Calculated properties

At the PBEsol on HSE06 geometries level, N_i in aluminum nitride (charge +1, spin 1, about Cs symmetry, nucleus: Al with 4 N at 1.84 to 1.90 Å, 1.9 Å from the atom with the most spin) (remark: the isotropic part lacks core polarization) shows an isotropic hyperfine parameter a for ²⁷Al of 26.8 MHz and a b(²⁷Al) = (A∥ − A_iso)/2 of 4.70 MHz.
According to r2SCAN on HSE06 geometries, a nearest-neighbor F_O–Vac_O pair in sapphire (alumina) (charge 0, spin 1/2, about C1 symmetry, nucleus: Al with 5 O at 1.88 to 2.01 Å, 2.71 Å from the atom with the most spin) (remark: the isotropic part lacks core polarization) has an isotropic hyperfine parameter a for ²⁷Al of 480 MHz and a b(²⁷Al) = (A∥ − A_iso)/2 of 18.8 MHz.